Computed values

Calculations on Sc2InGaAl2N6 (space group C2) with PBEsol (remark: doubtful: it includes the strain energy of another functional's geometry) yield a ΔHf of -1.0 eV atom⁻¹.
With PBE, we obtain for Ca2Mg4As3N (space group Cm) a mean atomic volume of 21 Å^3/atom.
Calculations on the (100) surface of BaFe2PAs (space group I4mm) (7.8 Å film) with PBE (remark: doubtful) yield a specific surface energy of 1.3 J/m^2.
With HSE06, we obtain for In2AlPAs2 (space group Cm) (remark: doubtful: the result may owe much to the strain of another method's geometry) a calculated smallest valence-to-conduction band gap at the same k-point of 1.750 eV.